## AlSiP in R3m, #160, +2.25% biaxial strain in the (11-20) plane, other dimensions held
PET-MAD-S 1.6 (machine-learned potential) results
energy relative to the unstrained cell: 12.59 meV/atom
mean in-plane stress, positive in tension: 4.168 GPa

## SnHgCu2Te4 in I-42m, #121, +0.75% biaxial strain in the (001) plane
LDA results
energy relative to the unstrained cell: 0.534 meV/atom
mean in-plane stress, positive in tension: 0.440 GPa

## α-Bi2SeO5, +0.8% biaxial strain in the (100) plane
r2SCAN+D3(BJ) results
energy relative to the unstrained cell: 0.672 meV/atom
mean in-plane stress, positive in tension: 0.824 GPa

## cubic potassium tantalate, +3.6% shear strain between [001] and [110]
BLYP results
energy relative to the unstrained cell: 5.295 meV/atom
shear stress: 3.539 GPa